DFT results

(10$\bar{1}$0)-oriented Zn$_{2}$CdS$_{2}$Se surface (P6$_{3}$mc), 3.4 Å slab by vdW-DF3-opt2 => ionization energy 5.9 eV
Sn$_{2}$CaBr$_{6}$ (C2/m), 2D sheet, 3 ML by r2SCAN-L => ionization energy 6.5 eV
(010)-oriented Ba$_{2}$CN$_{2}$Br$_{2}$ surface (C2/m), 11.5 Å slab by r2SCAN => ionization energy 4.7 eV
(100)-oriented TiCaN$_{2}$ surface (Pmmn), 3.6 Å slab by LDA => ionization energy 3.8 eV
GaInSSe (P3m1), 2D sheet, 4 ML by PBEsol+D3(BJ) (remark: doubtful) => ionization energy 5.5 eV
Zn2In2O5 (R3m), (11-20) surface, 3.4 Å film by r2SCAN+D3(BJ)-ATM => ionization energy 5.9 eV
(001)-oriented HfIn$_{2}$O$_{5}$ surface (Cmcm), 16.1 Å slab by r2SCAN => ionization energy 6.3 eV
Ga$_{2}$TeS (P$\bar{3}$m1), 2D sheet, 1 ML by HSE06+D3 (remark: doubtful) => ionization energy 5.2 eV
NaLaSe2 (R-3m), (10-10) surface, 12.5 Å film by r2SCAN => ionization energy 4.9 eV
(11$\bar{2}$0)-oriented AgYS$_{2}$ surface (P3m1), 8.0 Å slab by PBEsol => ionization energy 5.2 eV
Rb2HOBr (P21/m), (010) surface, 6.6 Å film by r2SCAN+rVV10 => ionization energy 4.6 eV
(001)-oriented Sr$_{5}$O$_{4}$ surface (I4/m), 10.4 Å slab by HSE06 => ionization energy 2.3 eV